Calculated properties

Y4TeSe5 (space group C2/m) by r²SCAN+rVV10 → electron density-of-states effective mass 1.0 m_0, CB effective density of states at 300 K 2.6e+19 cm^-3, energy separation between the two lowest conduction bands 1.99 eV, effective mass of a hole (m*h) 0.70 m_0, density of states effective mass of holes 0.80 m_0, valence band effective density of states Nv at 300 K 1.8e+19 cm^-3